Calculated properties

EuAu3(CN)6·3H2O (P63/mcm) | r2SCAN+rVV10 | occupation n_1s per H atom 0.4 | hydrogen 1s band centre (filled states only, Fermi level at zero) -8.03 eV